In5GaN5As (space group Cm), -1% biaxial strain in the (001) plane / GFN1-xTB (tight binding) / strain energy 1.102 meV per atom / avg. in-plane stress (+ = tension) -1.025 GPa
HfSnSe4 (space group P-3m1), biaxially strained by +1% in the (0001) plane / r²SCAN+D3(BJ) / strain energy 2.197 meV per atom / avg. in-plane stress (+ = tension) 1.385 GPa
NpSi3 (space group P4/mmm), biaxially strained by +1.6% in the (001) plane / PET-OMat-S (machine-learned potential) / strain energy 4.546 meV per atom / avg. in-plane stress (+ = tension) 2.788 GPa
tellurium dioxide (TeO2) (space group C2/c), strained +4.5% in shear between [100] and [010] / PET-MAD-S 1.6+D3(BJ) (machine-learned potential) / strain energy 1.517 meV per atom / τ 0.730 GPa
TiAu4 (space group I4/m), (001) in-plane biaxial strain of +2%, no out-of-plane cell relaxation / HSEsol / strain energy 13.60 meV per atom / avg. in-plane stress (+ = tension) 6.328 GPa
LaPtAu2 (space group C2/c), +2.4% uniaxial strain along [100] / MACE-MPA-0 (machine-learned potential) / strain energy 2.419 meV per atom / uniaxial tensile stress (negative in compression) 1.422 GPa
CaBi2O6 (space group P-31m), -0.5% biaxial strain in the (10-10) plane / PET-MAD-S 1.6+D3(BJ) (machine-learned potential) / strain energy 0.294 meV per atom / avg. in-plane stress (+ = tension) -0.674 GPa
TiSn3SSe7 (space group P3m1), -1.5% biaxial strain in the (0001) plane / rVV10 / strain energy 4.149 meV per atom / avg. in-plane stress (+ = tension) -1.739 GPa
chalcopyrite cadmium tin arsenide, biaxially strained by -1.5% in the (110) plane / r²SCAN / strain energy 4.356 meV per atom / avg. in-plane stress (+ = tension) -1.568 GPa
InBr (space group Cmcm), -4.5% biaxial strain in the (010) plane / r²SCAN / strain energy 15.98 meV per atom / avg. in-plane stress (+ = tension) -1.761 GPa
ramsdellite titanium dioxide (space group Pnma), (100) in-plane biaxial strain of +2%, no out-of-plane cell relaxation / GGA-PBEsol / strain energy 7.011 meV per atom / avg. in-plane stress (+ = tension) 4.928 GPa
Ti4NiRh (space group P4/mmm), biaxially strained by -3% in the (001) plane / GGA-PBEsol / strain energy 20.15 meV per atom / avg. in-plane stress (+ = tension) -6.711 GPa